- reaction Al(CH3)2Cl* → Al(CH3)2* + Cl* on Al-terminated θ-CuAl2(001) precovered with 2.2 acac per nm², 1.83 nm² cell, acac: acetylacetonate: RPBE//rev-vdW-DF2 (remark: the layer has a lower arrangement that the search missed; the saddle has no imaginary mode on a rigid slab; the surface itself rearranges; it binds differently on the clean surface; the clean surface's cell may differ in width) transition-state destabilisation relative to the clean surface, both energies referenced to the gas (positive = less stable) 1.30 eV
- t-HfO2:Al (P42/nmc) with 12.5% Al on the cation sublattice and 3.12% charge-compensating V_O on the O sublattice, epitaxially strained to the (111) plane of the polar phase at +2% biaxial strain, in its own lowest-energy orientation, single Hf28Al4O62 SQS: HSE06 on r2SCAN+rVV10 geometries (remark: not checked against measurements; the tetragonal cell is distorted, and is tetragonal only on average) computed band gap (counting any defect levels) 6.03 eV
- NiAl (Pm-3m), N-O pair (N off-centre on a vacant Ni site and O off-centre on a vacant Ni site), CsCl type structure, 108-site supercell: PBEsol on rescaled r2SCAN geometries (remark: not checked against measurements; may include binding to the vacancies beside the guests; the two sharing one site, which wasn't tried, may be lower; the interaction reaches far, so further shells and periodic images may matter; only an order of magnitude, with no vibrational entropy) equilibrium log₁₀[c_pair/(c1 c2)] in dilute solution at 100 °C (c1 and c2 for unpaired atoms, all concentrations per host atom) 16.4, equilibrium log₁₀[c_pair/(c1 c2)] in dilute solution at 400 °C (c1 and c2 for unpaired atoms, all concentrations per host atom) 8.9
- amorphous indium gallium oxide with an atomic In:Ga ratio of 2:1, O atom (bonded to 4 In; 3.47 Å from the defect) at an O vacancy holding one H (charge +1; as H on metal; the missing O was bonded to 2 In and 1 Ga; nearest metals In at 1.9 Å, In at 2.1 Å, Ga at 2.6 Å, Ga at 3.1 Å and Ga at 3.3 Å): LAK on r2SCAN geometries (remark: such values missed their lab check; a learned potential made the glass) ¹⁷O quadrupolar coupling constant C_Q 1.43 MHz
- AlN (P63mc), ordered alloy formed by replacing 1 out of every 8 Al atoms with Mg, WZ structure, P3m1 Al7MgN8 cell, charge state q = 0, (10-10)[-12-10] shear loading, other σij = 0: DFT-r2SCAN total magnetic moment per 16-atom cell at 17.5% shear strain 0.98 μ_B, total magnetic moment per 16-atom cell at 21% shear strain 0.96 μ_B, total magnetic moment per 16-atom cell at 22.8% shear strain 0.95 μ_B, total magnetic moment per 16-atom cell at 24.5% shear strain 0.94 μ_B
- GaN(0001), with three F for every four top Ga atoms, reaction Ga* + F* + Hacac(g) → Ga(acac)* + HF(g) at a top Ga atom (originally bonded to 3 N and 3 F), 1.40 nm² supercell: ωB97M-V//r2SCAN+rVV10 (remark: not checked against measurements; the polar slab has an unscreened field) reaction energy of the ligand's uptake -1.75 eV
- monoclinic HfO2 (P21/c), H–Sn complex (H_i–Sn_Hf), charge -1, C1 symmetry, local vibrational mode: the 3rd highest of 3: PBEsol at r2SCAN's lattice ω_harm 923 cm^-1
- bare a-InGaZnO4, F atom (in ClF2; bonded to Cl, and to In of the surface) of reacted ClF3 (split into ClF2 (on In and O) and F (on Zn)), at a coverage of 0.86/nm²: r2SCAN on r2SCAN+rVV10 geometries (remark: one small patch, and a learned potential made the glass; other products may be lower; less sure, as electrons probably drifted into a level that the hole pulls down) atoms-in-molecules (AIM) charge on F with the core vacancy present and its charge counted 0.01 e, number of electrons gained by the adsorbate on core-hole formation from Bader analysis, which overestimates the charge transfer 0.28